Simulation summary

r2SCAN+U predicts that a neutral zinc-site vacancy in monoclinic Zn$_2$V$_3$O$_8$ in No. 12 (μ_Zn at the Zn-rich limit) has an energy of formation of 2.72 eV.
DFT (r2SCAN) gives a neutral silicon-site vacancy in tetragonal DyOs$_2$Si$_2$ in No. 139 (μ_Si at the Si-rich limit) an energy of formation of 4.59 eV.
r2SCAN+rVV10 gives a neutral O vacancy in α-V2O5 in Pmmn (site 4e at 0.25 0.1 0.49, O-rich) an energy of formation of 2.06 eV.
DFT (r2SCAN) predicts that a neutral La vacancy in LaNiC2 in Amm2 (La-rich) has an energy of formation of 3.33 eV.
DFT (r2SCAN) gives a neutral nickel-site vacancy in hexagonal Y$_3$Ni$_7$B$_2$ in No. 194 (Wyckoff position 2a at (0, 0, 0), Ni-rich limit) an energy of formation of 2.04 eV.
DFT (r2SCAN) predicts that a neutral tin-site vacancy in rhombohedral SnP$_3$ in No. 166 (μ_Sn at the Sn-rich limit) has an energy of formation of 0.91 eV.
DFT (r2SCAN) gives a neutral rhodium-site vacancy in tetragonal RhGa$_3$ in No. 136 (μ_Rh at the Rh-rich limit) an energy of formation of 1.89 eV.
r2SCAN+rVV10 predicts that a neutral hafnium-site vacancy in monoclinic HfTe$_3$ in No. 11 (μ_Hf at the Hf-rich limit) has an energy of formation of 4.50 eV.
DFT (r2SCAN) predicts that a neutral single vacancy in α-La (Wyckoff position 2a at (0, 0, 0), La-rich limit) has an energy of formation of 1.53 eV.
DFT (r2SCAN) gives a neutral tin-site vacancy in orthorhombic CaRhSn$_2$ in No. 63 (μ_Sn at the Sn-rich limit) an energy of formation of 1.62 eV.
r2SCAN+rVV10 predicts that a neutral strontium-site vacancy in orthorhombic Sr$_2$CaP$_4$ in No. 43 (μ_Sr at the Sr-rich limit) has an energy of formation of 4.73 eV.
r2SCAN+U gives a neutral oxygen-site vacancy in double perovskite Ca$_2$CrSbO$_6$ (Wyckoff 4e, x = 0.34, y = 0.03, z = 0.25, oxygen-rich growth conditions) an energy of formation of 4.63 eV.
DFT (r2SCAN) gives a neutral Ge vacancy in GeV4Se8 in I-4m2 (Ge-rich) an energy of formation of 0.46 eV.
DFT (r2SCAN) predicts that a neutral Ca vacancy in CaPtAs in I41md (site 4a at 0 0 0.17, Ca-rich) has an energy of formation of 4.17 eV.
DFT (r2SCAN) predicts that a neutral phosphorus-site vacancy in V$_2$CP MAX phase (μ_P at the P-rich limit) has an energy of formation of 1.80 eV.
DFT (r2SCAN) gives a neutral vanadium-site vacancy in hexagonal VB$_2$ (μ_V at the V-rich limit) an energy of formation of 2.12 eV.
DFT (r2SCAN) predicts that a neutral Ba vacancy in BaIn2(P2O7)2 in C2/c (Ba-rich) has an energy of formation of 11.72 eV.
DFT (r2SCAN) gives a neutral nitrogen-site vacancy in rhombohedral Sc$_2$(CN$_2$)$_3$ in No. 167 (μ_N at the N-rich limit) an energy of formation of 3.38 eV.
DFT (r2SCAN) gives a neutral La vacancy in La2CuMnSe5 in Cmc21 (site 4a at 0 0.12 0, La-rich) an energy of formation of 6.58 eV.
DFT (r2SCAN) predicts that the V_O⁰ defect in 6H-Ba₃NdRu₂O₉ (site 6h at 0.51 0.02 0.25, O-rich) has an energy of formation of 3.67 eV.
DFT (r2SCAN) predicts that a neutral chromium-site vacancy in orthorhombic NbCrP in No. 62 (μ_Cr at the Cr-rich limit) has an energy of formation of 1.00 eV.
DFT (r2SCAN) predicts that a neutral oxygen-site vacancy in scheelite-type ScVO$_4$ in No. 88 (μ_O at the O-rich limit) has an energy of formation of 4.28 eV.
DFT (r2SCAN) predicts that a neutral aluminum-site vacancy in inverse perovskite Ti$_3$AlN (μ_Al at the Al-rich limit) has an energy of formation of 2.70 eV.
DFT (r2SCAN) predicts that a neutral oxygen-site vacancy in monoclinic SrTeO$_3$ in No. 14 (Wyckoff 4e, x = 0.22, y = 0.03, z = 0.94, oxygen-rich growth conditions) has an energy of formation of 3.15 eV.
DFT (r2SCAN) predicts that a neutral oxygen-site vacancy in monoclinic LaTa$_3$O$_9$ in No. 11 (Wyckoff 2e, x = 0.08, y = 0.25, z = 0.99, oxygen-rich growth conditions) has an energy of formation of 6.01 eV.
DFT (r2SCAN) predicts that a neutral molybdenum-site vacancy in hexagonal Mo$_2$N in No. 194 (μ_Mo at the Mo-rich limit) has an energy of formation of 2.36 eV.
DFT (r2SCAN) gives a neutral oxygen-site vacancy in rhombohedral GaAl$_3$O$_6$ in No. 148 (Wyckoff site 18f, x = 0.01, y = 0.71, z = 0.37, O-rich chemical potential) an energy of formation of 6.13 eV.
DFT (r2SCAN) predicts that a neutral tungsten-site vacancy in monoclinic ZnWO$_4$ in No. 13 (μ_W at the W-rich limit) has an energy of formation of 13.97 eV.
r2SCAN+rVV10 predicts that a neutral antimony-site vacancy in cubic Ga$_7$AlSb$_8$ in No. 216 (Wyckoff 16e, x = 0.88, y = 0.88, z = 0.88, antimony-rich growth conditions) (remark: ends as Ga on Sb's site beside a vacancy of Ga) has an energy of formation of 2.86 eV.
r2SCAN+rVV10 gives a neutral indium-site vacancy in cubic In$_3$AlAs$_4$ in No. 215 (μ_In at the In-rich limit) an energy of formation of 4.00 eV.
DFT (r2SCAN) predicts that a neutral yttrium-site vacancy in hexagonal Y$_4$MnOSe$_6$ in No. 186 (2b site (1/3, 2/3, 0), Y-rich conditions) has an energy of formation of 6.63 eV.
DFT (r2SCAN) predicts that a neutral Sn vacancy in PdSn in Pnma (Sn-rich) has an energy of formation of 1.91 eV.